Calculated properties

| Crystal | Symmetry | Case | Method | Remark | Result | measured |
|---|---|---|---|---|---|---|
| V2MoNi | P4/mmm | - | r2SCAN | - | density of states within about 0.2 eV of the Fermi level 1.240 states/eV per atom; mean Fermi velocity 2.399 10⁵ m/s | - |
| D03 Fe₃Si | - | ε = -4.5% along [111], all other strain components zero | PBEsol | - | density of states within about 0.2 eV of the Fermi level 0.999 states/eV per atom; mean Fermi velocity 1.661 10⁵ m/s; spin polarisation near the Fermi level 39.45 %; largest spin moment on one atom 2.389 μB; uniaxial stress, positive in tension -25.10 GPa | unstrained Fe3Si (DO3, Fm-3m): ordered moment = 2.2 μB (for Fe, Fe [B] site, 8 Fe neighbours) |
| MoCs₂I₆ | P3̄m1 | at the lattice parameters of Cs₂UI₆ | PBEsol+U | - | density of states within about 0.2 eV of the Fermi level 0.600 states/eV per atom; spin polarisation near the Fermi level 99.97 %; largest spin moment on one atom 1.549 μB | - |
| HgPt₂Ca₂ | Immm | - | LDA | - | density of states within about 0.2 eV of the Fermi level 0.427 states/eV per atom | - |
| Ti2InN | R-3m | - | N12 | - | density of states within about 0.2 eV of the Fermi level 0.637 states/eV per atom; mean Fermi velocity 2.540 10⁵ m/s | - |
| AlPd₂Sr₂ | Fdd2 | - | LDA | - | density of states within about 0.2 eV of the Fermi level 0.548 states/eV per atom | - |
| MnAu₃NaTe₄ | P4̄3m | at the lattice parameters of NaAu₃TiTe₄ | PBEsol | doubtful | density of states within about 0.2 eV of the Fermi level 0.355 states/eV per atom | - |
| Cs₃O₄F | I4/mmm | pressure: 8 GPa | LDA | - | density of states within about 0.2 eV of the Fermi level 1.003 states/eV per atom | - |
| LaAuGa6 | P4/mmm | +3% biaxial strain in the (001) plane | optB88-vdW | - | density of states within about 0.2 eV of the Fermi level 0.304 states/eV per atom | - |
| Pd₄W | I4/m | - | HSE06 | doubtful: the average over energy may be far from the value at the Fermi level itself, and can even change the other way | density of states within about 0.2 eV of the Fermi level 0.544 states/eV per atom | - |
| Hf4CN3 | Cmmm | - | revTPSS | - | density of states within about 0.2 eV of the Fermi level 0.264 states/eV per atom | - |
| Pt₄CaSrSb₄ | P4mm | (001)-plane biaxial strain: +4.5% | HSE06 | doubtful | density of states within about 0.2 eV of the Fermi level 0.429 states/eV per atom | - |
| BiAuSr | I4₁md | - | r2SCAN | - | density of states within about 0.2 eV of the Fermi level 0.336 states/eV per atom; energy relative to the P-6m2 structure 40.74 meV/atom | - |
| MoB₃ | R3̄m | - | PBEsol | - | density of states within about 0.2 eV of the Fermi level 0.117 states/eV per atom; shear modulus (Hill average) 230.5 GPa; Young's modulus (Hill average) 543.8 GPa; elastic constant C11 617.8 GPa; elastic constant C12 110.7 GPa; elastic constant C13 166.8 GPa | - |
| L12 Rh₃V | - | (001) biaxial strain, ε_∥ = +1.6%, ε_⊥ = 0 | HSE06 | doubtful: the average over energy may be far from the value at the Fermi level itself, and can even change the other way | density of states within about 0.2 eV of the Fermi level 0.374 states/eV per atom | - |
| Gd4BiSbN4 | P4/mmm | on the lattice of Gd4BiSbO4 | r2SCAN | - | density of states within about 0.2 eV of the Fermi level 0.453 states/eV per atom; spin polarisation near the Fermi level 65.73 %; elastic constant C11 80.29 GPa; elastic constant C12 37.23 GPa; elastic constant C13 54.89 GPa; elastic constant C33 49.09 GPa | - |